Calculated properties

Al7InGa2P10 (space group Pm, no. 6); DFT (PBE); hole mass (harmonic mean over directions) 0.366 m_e; energy of mixing from In4GaP5 and Al4GaP5 in the R3m structure 5.429 meV/atom
ZnScGaO4 (space group Imma); DFT (PBE); hole mass (harmonic mean over directions) 1.337 m_e; shear modulus (Hill average) 70.53 GPa; Young's modulus (Hill average) 183.6 GPa; highest zone-centre vibration of the computed cell 633.5 cm⁻¹; energy of mixing from ZnGa2O4 and ZnSc2O4 in the Fd-3m structure 31.11 meV/atom; Poisson's ratio (Hill average) 0.302
H4SnN2F2 (space group C2/m, no. 12), 2D sheet, 2 layers; r2SCAN+D3(BJ) (remark: doubtful); hole mass (harmonic mean over directions) 0.854 m_e
Al3PAs2 (space group P3m1, no. 156); DFT (PBE); hole mass (harmonic mean over directions) 0.265 m_e; shear modulus (Hill average) 41.93 GPa; Young's modulus (Hill average) 105.4 GPa; elastic constant C11 135.7 GPa; elastic constant C12 44.51 GPa
MgAlInTiN4 (space group P3m1, no. 156); DFT (PBE); hole mass (harmonic mean over directions) 0.571 m_e; energy of mixing from MgIn2TiN4 and MgAl2TiN4 in the P-6m2 structure 24.05 meV/atom
ZrGeSi4N8 (space group Pm, no. 6); DFT (PBEsol); hole mass (harmonic mean over directions) 1.166 m_e
CaCo2S4 (space group Fd-3m, no. 227); DFT (PBEsol); hole mass (harmonic mean over directions) 1.528 m_e
Ba3SrSn4O12 (space group P-42m, no. 111); DFT (PBE) (remark: doubtful); hole mass (harmonic mean over directions) 1.728 m_e
Janus SnSSe, 2D sheet, 2 layers; DFT-LDA; hole mass (harmonic mean over directions) 0.431 m_e
BaSr2Zr2Nb2O12 (space group R3m, no. 160); DFT (PBEsol); hole mass (harmonic mean over directions) 1.328 m_e
Zr2SnGeSi2N8 (space group Pm, no. 6); DFT (PBE) (remark: doubtful); hole mass (harmonic mean over directions) 1.748 m_e
KH2OCl3 (space group Pc, no. 7); DFT (PBEsol) (remark: doubtful); hole mass (harmonic mean over directions) 6.957 m_e